First-principles data

* cubic CdIr7 (Fm-3m, cubic): DFT-HSE06 K0 338 GPa
* LiCd2GaTe4 (I-42m): PET-OMAD-S (machine-learned potential) K0 34 GPa